At the r2SCAN level, Mg3Hg2Se5 [R3m] shows a harmonic average of the effective mass of holes over crystal directions of 0.254 m₀.
According to r2SCAN-L, AgAlCCl4O [P-1] (remark: doubtful) has a harmonic average of the effective mass of holes over crystal directions of 6.214 m₀.
At the TASK level, Zn2SiGeSe6 [R3] shows a harmonic average of the effective mass of holes over crystal directions of 0.371 m₀.
According to PBEsol, Ca3PbS4 [P4/mmm] has a harmonic average of the effective mass of holes over crystal directions of 0.163 m₀, a Voigt–Reuss–Hill shear modulus of 37.39 GPa, an isotropic Young's modulus in the Voigt–Reuss–Hill (VRH) scheme of 93.16 GPa, a VRH Poisson's ratio of 0.246 and a longitudinal sound velocity v_l (polycrystalline) of 5.233 km s⁻¹.
According to PBEsol, ClCsF2 [Pnnm] has a harmonic average of the effective mass of holes over crystal directions of 4.017 m₀, a Voigt–Reuss–Hill shear modulus of 3.15 GPa, an isotropic Young's modulus in the Voigt–Reuss–Hill (VRH) scheme of 8.67 GPa, a VRH Poisson's ratio of 0.377, a longitudinal sound velocity v_l (polycrystalline) of 2.203 km s⁻¹ and an isotropic aggregate V_S of 0.980 km s⁻¹.
At the TPSS level, ordered Sc0.25Ga0.5Al0.25N [Pmm2] shows a harmonic average of the effective mass of holes over crystal directions of 1.386 m₀.
According to r2SCAN+D4, CuNCO [Cmcm] has a harmonic average of the effective mass of holes over crystal directions of 1.129 m₀.
At the PBEsol level, Al2N3Sc [Imm2] shows a harmonic average of the effective mass of holes over crystal directions of 2.185 m₀, a Voigt–Reuss–Hill shear modulus of 72.72 GPa, an isotropic Young's modulus in the Voigt–Reuss–Hill (VRH) scheme of 192.1 GPa, a VRH Poisson's ratio of 0.321 and a longitudinal sound velocity v_l (polycrystalline) of 9.069 km s⁻¹.
At the PBEsol level, Ag2Cl4Zn [I-42m] shows a harmonic average of the effective mass of holes over crystal directions of 1.191 m₀, a Voigt–Reuss–Hill shear modulus of 3.25 GPa, an isotropic Young's modulus in the Voigt–Reuss–Hill (VRH) scheme of 8.99 GPa, an elastic constant C11 of 14.60 GPa and an elastic constant C12 of 10.25 GPa.
According to r2SCAN, Sr2AuN [R-3m] (remark: doubtful) has a harmonic average of the effective mass of holes over crystal directions of 1.663 m₀.
According to r2SCAN+D3(BJ)-ATM, MgP2 [Pna21] has a harmonic average of the effective mass of holes over crystal directions of 0.857 m₀.
According to PBEsol+D4, Cs3FO4S [P-43m] (remark: doubtful) has a harmonic average of the effective mass of holes over crystal directions of 2.441 m₀.
According to PBEsol, RbAlO2 [I-42d] has a harmonic average of the effective mass of holes over crystal directions of 1.799 m₀, a Voigt–Reuss–Hill shear modulus of 31.22 GPa, an isotropic Young's modulus in the Voigt–Reuss–Hill (VRH) scheme of 82.03 GPa, an elastic constant C11 of 154.6 GPa and an elastic constant C12 of 22.79 GPa.
At the LDA level, ordered In0.25Ga0.5Al0.25As0.25Sb0.75 [Cm] shows a harmonic average of the effective mass of holes over crystal directions of 0.060 m₀, a Voigt–Reuss–Hill shear modulus of 32.46 GPa, an isotropic Young's modulus in the Voigt–Reuss–Hill (VRH) scheme of 81.86 GPa, a maximum phonon frequency at Γ (simulation cell) of 339.6 cm^-1, a VRH Poisson's ratio of 0.261 and a theoretical Vickers hardness (H_v, empirical model) of 4.902 GPa.
According to PBEsol+D3(BJ), CsRbLi4F6 [Cmmm] (remark: doubtful) has a harmonic average of the effective mass of holes over crystal directions of 1.269 m₀.
At the r2SCAN level, Be3CdTe7Zn3 [R3m] shows a harmonic average of the effective mass of holes over crystal directions of 0.431 m₀.